Simulation summary

## LuZrN2 in R-3m
DFT (r2SCAN) results
elongation of the equilibrium crystal habit: 1.01
flatness of the crystal's equilibrium form: 1
dominant facet family's share of the equilibrium crystal shape (ECS) area: 100 %
weighted surface energy of the Wulff shape: 1.461 J/m2
energy of formation of a 5 nm nanocrystal: -1.855 eV/atom
sphericity of the equilibrium crystal shape: 0.81

## Cu6ZnGe in P-6m2
r²SCAN+rVV10 results
elongation of the equilibrium crystal habit: 1.07
flatness of the crystal's equilibrium form: 1
dominant facet family's share of the equilibrium crystal shape (ECS) area: 40 %
weighted surface energy of the Wulff shape: 1.55 J/m2
energy of formation of a 5 nm nanocrystal: 0.111 eV/atom
sphericity of the equilibrium crystal shape: 0.94

## GaSbO2 in P63/mmc
DFT (r2SCAN) results
remark: with most of the surface rearranged
elongation of the equilibrium crystal habit: 1
flatness of the crystal's equilibrium form: 1.01
weighted surface energy of the Wulff shape: 0.45 J/m2
energy of formation of a 5 nm nanocrystal: -1.350 eV/atom
relative area of the {0001} form in the equilibrium morphology: 0.3 %

## Pd5Mn3 in Cmmm
DFT (r2SCAN) results
elongation of the equilibrium crystal habit: 1.019
flatness of the crystal's equilibrium form: 1
weighted surface energy of the Wulff shape: 1.64 J/m2
energy of formation of a 5 nm nanocrystal: -0.285 eV/atom
sphericity of the equilibrium crystal shape: 0.94

## MnGa2F6 in C2/c
r²SCAN+U results
remark: with most of the surface rearranged
elongation of the equilibrium crystal habit: 1.2
flatness of the crystal's equilibrium form: 1.17
dominant facet family's share of the equilibrium crystal shape (ECS) area: 22 %
weighted surface energy of the Wulff shape: 0.49 J/m2
energy of formation of a 5 nm nanocrystal: -2.625 eV/atom
sphericity of the equilibrium crystal shape: 0.93

## CuPr2Ge3 in Fmmm
r²SCAN+rVV10 results
elongation of the equilibrium crystal habit: 1.04
flatness of the crystal's equilibrium form: 1.022
weighted surface energy of the Wulff shape: 1.17 J/m2
energy of formation of a 5 nm nanocrystal: -0.616 eV/atom
sphericity of the equilibrium crystal shape: 0.93

## HfIn2O5 in Pnma
DFT (r2SCAN) results
elongation of the equilibrium crystal habit: 1.08
flatness of the crystal's equilibrium form: 1.08
dominant facet family's share of the equilibrium crystal shape (ECS) area: 55 %
weighted surface energy of the Wulff shape: 0.928 J/m2
energy of formation of a 5 nm nanocrystal: -2.371 eV/atom
sphericity of the equilibrium crystal shape: 0.87

## GaY2Te in P63/mmc
r²SCAN+rVV10 results
remark: with most of the surface rearranged
elongation of the equilibrium crystal habit: 1.99
flatness of the crystal's equilibrium form: 1
dominant facet family's share of the equilibrium crystal shape (ECS) area: 50 %
weighted surface energy of the Wulff shape: 0.641 J/m2
energy of formation of a 5 nm nanocrystal: -0.874 eV/atom
sphericity of the equilibrium crystal shape: 0.88